DFT results

Task: estimate the r2SCAN+rVV10 result for the band of the symmetric C-H stretch of CH3 bonded to O (one mode per cell) at the reacting site after the step O-HfCl3* + MeOH → O-HfCl2(OMe)* + HCl (earlier: HfCl4 binds at O-H and loses Cl as HCl) on hydroxylated (101) face of α-cristobalite SiO2 with 4.9 OH nm⁻² present as single silanols (1.6 nm² surface cell) (remark: the product may have lower forms).
Answer: mean length of the stretching bonds 1.094 Å and Cartesian force constant between the bond's two atoms (along the bond) 29.7 eV/Å²